Within MVS, americium(II) iodide (001) (P21/c) (15.2 Å thick) is found to have a net moment of 2.33 μB/atom. copper(III) fluoride (C2/m) was studied in rVV10, where its volume equals 12.5 Å³/atom.